Calculated properties

monoclinic HfO2, complex formed by a Sc dopant on a Hf site and a La dopant on a Hf site (ScHf–LaHf), charge -1, spin 1/2, about C1 symmetry, nucleus: Hf with 7 O at 2.01 to 2.32 Å, 2.07 Å from the atom with the most spin by PBEsol on HSE06 geometries (remark: this charge is never the stable one) => net spin within the atom's Voronoi cell -0.010 electrons
diamond cubic Si, complex formed by the Co interstitial and Zn on a lattice site (Co_i–Zn_Si), charge -1, spin 1, about C3v symmetry, nucleus: Si with 4 Si at 2.35 to 2.36 Å, 4.53 Å from the atom with the most spin, mean of 3 alike by DD-PBE0 on HSE06 geometries => net spin within the atom's Voronoi cell 0.006 electrons
wurtzite AlN (P63mc), Ti on Al's site next to interstitial H, charge +1, spin 1/2, about Cs symmetry, nucleus: Ti with 4 N at 1.94 to 2.14 Å, part of the defect and with the most spin by HSE06 (remark: this charge is never the stable one) => net spin within the atom's Voronoi cell 0.884 electrons, net s-electron spin within the atom's projector augmented-wave sphere 0.006 electrons, p-projected spin magnetization within the atom's PAW sphere 0.006 electrons, d-projected spin magnetization within the atom's PAW sphere 0.833 electrons
HfZrO4 (No. 7), complex formed by a Sr dopant on a Hf site and a N dopant on an O site (SrHf–NO), polar orthorhombic phase, Hf and Zr in alternate (001) planes, charge 0, spin 1/2, on the O site with 2 Hf and 1 Zr at a mean 2.11 Å, about C1 symmetry, nucleus: Hf with 7 O at 1.99 to 2.64 Å and 1 N at 2.17 Å, 2.17 Å from the atom with the most spin by r2SCAN on HSE06 geometries => net spin within the atom's Voronoi cell -0.004 electrons
beta-Si3N4, complex formed by a Hf dopant on a Si site and a Hf dopant on a Si site (HfSi–HfSi), charge -1, spin 1/2, about C1 symmetry, nucleus: Si with 4 N at 1.66 to 1.74 Å, 3.06 Å from the atom with the most spin by DD-PBE0 on HSE06 geometries => net spin within the atom's Voronoi cell 0.010 electrons
zinc-blende SiGe (No. 216), Co dopant on a Si site (CoSi), an ordered alloy, charge -1, spin 1, about Cs symmetry, nucleus: Si with 4 Ge at 2.41 to 2.42 Å, 3.85 Å from the atom with the most spin, mean of 2 alike by HSE06 => net spin within the atom's Voronoi cell -0.021 electrons, net s-electron spin within the atom's projector augmented-wave sphere -0.001 electrons, p-projected spin magnetization within the atom's PAW sphere -0.011 electrons
C (Fd-3m), Mn on C's site, charge +1, spin 1, about C3v symmetry, nucleus: Mn with 12 C at 1.77 to 2.56 Å, part of the defect and with the most spin by PBEsol on HSE06 geometries => net spin within the atom's Voronoi cell 1.943 electrons
4H-SiC (No. 186), complex formed by a C interstitial and a Mg dopant on a Si site (C_i–Mg_Si), 4H polytype, charge +1, spin 1/2, on the quasi-cubic site of Si, about Cs symmetry, nucleus: C with 3 C at 1.52 to 1.66 Å and 1 Mg at 1.91 Å, part of the defect and with the most spin by r2SCAN on HSE06 geometries => net spin within the atom's Voronoi cell 0.531 electrons